1. glassy SnSe (atomic ratio Sn:Se = 10:90): r²SCAN (remark: a learned potential made the glass) low-frequency dielectric constant 9.77
2. glassy Ge–As–Te–Se (24 at.% Ge, 16 at.% As, 30 at.% Te and 30 at.% Se): r²SCAN (remark: a learned potential made the glass) low-frequency dielectric constant 17.3